Computed values

3C-carborundum (F-43m), Si-site Na, charge-neutral, N↑ − N↓ = 3 | PBEsol (remark: from a small supercell, whose images affect the defect strongly) | smallest eigenvalue of the on-site force-constant matrix of Na 7.4 eV/Å² | middle eigenvalue of the on-site force-constant matrix of Na 7.5 eV/Å² | on-site force constant of Na along the stiffest direction 7.5 eV/Å²
zinc-blende GaP (F-43m), Na on Ga's site, charge -2 | PBEsol (remark: its small supercell probably lowers the symmetry) | isotropic on-site force constant of Na 5.5 eV/Å²
cubic boron monoarsenide (F-43m), Na interstitial, in the q = +1 charge state | HSE06 | isotropic on-site force constant of Na 16.3 eV/Å²
germanium-I, Na interstitial, in the q = +1 charge state | HSE06 | isotropic on-site force constant of Na 6.5 eV/Å²
zinc-blende indium monophosphide (F-43m), In-site Na, in the q = -2 charge state | HSE06 (remark: its small supercell probably lowers the symmetry) | smallest eigenvalue of the on-site force-constant matrix of Na 4.2 eV/Å² | middle eigenvalue of the on-site force-constant matrix of Na 4.3 eV/Å² | on-site force constant of Na along the stiffest direction 4.3 eV/Å²
cubic carbon (Fd-3m), Na interstitial, in the q = +1 charge state | HSE06 (remark: from a small supercell, whose images affect the defect strongly) | isotropic on-site force constant of Na 57.3 eV/Å²
β-Si3N4 (P63/m), Na on Si's site, charge -3 | PBEsol (remark: its small supercell probably lowers the symmetry) | smallest eigenvalue of the on-site force-constant matrix of Na 8.2 eV/Å² | middle eigenvalue of the on-site force-constant matrix of Na 11.8 eV/Å² | on-site force constant of Na along the stiffest direction 14.9 eV/Å²
c-boron nitride, Na interstitial, in the q = +1 charge state | r2SCAN | isotropic on-site force constant of Na 45.0 eV/Å²